Simulation summary

Calculations on orthorhombic Cu$_{2}$HgSnSe$_{2}$Te$_{2}$ (Fmm2) (-0.5% [010] uniaxial strain) with GGA-PBEsol yield a lowest zone-center optical phonon frequency (negative if imaginary) of 33.84 1/cm. Calculations on Sn2O3 (P21/c) (-0.75% biaxial strain in the (001) plane) with r²SCAN yield a volume of 13.9 Å³/atom. With r²SCAN, we obtain for LaYNiCu (Amm2) (remark: doubtful) a mean Fermi speed of 3.203 10⁵ m/s. With r2SCAN+rVV10, we obtain for trigonal ZrMoS$_{3}$Te (P3m1) an E$_{form}$ of -0.97 eV atom⁻¹. With r²SCAN, we obtain for rhombohedral VRuF$_{6}$ (R$\bar{3}$) a net spin moment of 0.12 μB per atom. With r2SCAN+D3(BJ), we obtain for orthorhombic SrO$_{4}$Br$_{2}$ (Ccce) (remark: without LO-TO splitting) a top zone-centre optical mode of 753 1/cm. With SCAN+rVV10, we obtain for hexagonal Sc$_{3}$CoAl$_{3}$Ge$_{2}$ (P$\bar{6}$2m) a volume of 16.6 Å³/atom. With r²SCAN, we obtain for TiNiAl (P63/mmc) a crystal density of 5.395 g/cm³, a nearest-neighbor distance averaged over all atoms of 2.512 Å, an a of 4.246 Å, a c of 5.264 Å and a mean bond length between the Ni site and its 11 nearest neighbours of 2.665 Å.